formula; system; theory; remark; result
clean tungsten (110) surface; "tris(tert-butoxy)(hydroxy)silane adsorbed on a full inhibitor layer of aniline (bound by aniline → C6H6N* + ½ H2; 2.7 per nm²), slab cell with a surface area of 1.48 nm²"; optB88-vdW//r2SCAN+rVV10; not checked against measurements; molecular adsorption energy (negative if bound) -1.31 eV
a-HfO2 slab with 6.7 surface OH per nm²; "reaction O-H* + ZnEt2 → O-ZnEt* + C2H6 (ZnEt2 = diethylzinc) at a full inhibitor layer of (dimethylamino)trimethylsilane (bound by SiMe3(NMe2) + H* → SiC3H9* + C2H7N; 2.5 per nm²), slab cell with a surface area of 1.19 nm²"; r2SCAN+rVV10; one patch of a glass that a learned potential made; "reacting H-C distance at the transition state 1.51 Å; reacting Zn-O distance at the transition state 2.75 Å; reacting O-H distance at the transition state 1.14 Å; reacting Zn-C distance at the transition state 2.14 Å"